* Zr4GaSnC2 (P-6m2, hexagonal): r2SCAN atomic volume 17.5 A^3/atom
* Ti2PtPdGa2 (P-6m2, hexagonal), at 12 GPa: PET-MAD-S 1.6 (machine-learned potential) atomic volume 14.1 A^3/atom
* Hf2Zr2CN3 (P-3m1, trigonal): HSE03 atomic volume 12.0 A^3/atom
* Cs3NaMoWO8 (P3m1), -0.5% biaxial strain in the (0001) plane: PET-MAD-S 1.6 (machine-learned potential) atomic volume 20.4 A^3/atom
* Y3InS6 (R3): HSE06 atomic volume 24.4 A^3/atom
* RbK4CuO2S (P4/mmm): HISS+SOC atomic volume 27.0 A^3/atom
* ordered Ga1.5Al1.5N2As (P3m1, trigonal): PET-OMat-S (machine-learned potential) atomic volume 14.7 A^3/atom
* Zn2Si (Fm-3m, cubic), -1% biaxial strain in the (001) plane: r2SCAN atomic volume 16.5 A^3/atom
* CaAl2As2 (R-3m, rhombohedral): PBEsol atomic volume 23.0 A^3/atom
* Co2Pt2IrAl (P4mm): MACE-MPA-0 (machine-learned potential) atomic volume 13.6 A^3/atom
* ordered RbAuSe0.5S0.5 (Amm2, orthorhombic): PBEsol atomic volume 30.7 A^3/atom
* InGa2N3 (P3m1, trigonal), -1.2% biaxial strain in the (0001) plane: SevenNet-l3i5 (machine-learned potential) atomic volume 13.0 A^3/atom
* ordered Hf3Te0.5Se1.5 (Amm2, orthorhombic), +1% biaxial strain in the (001) plane: r²SCAN+D3(BJ) atomic volume 22.3 A^3/atom
* NaIrTe2 (P63/mmc, hexagonal): vdW-DF3-opt2 atomic volume 26.3 A^3/atom
* W3NbMo2Ru3Ni3 (P-1, triclinic): HSE06 atomic volume 13.8 A^3/atom
* Mg5NiO6 (C2/m): PET-OMat-S (machine-learned potential) atomic volume 9.6 A^3/atom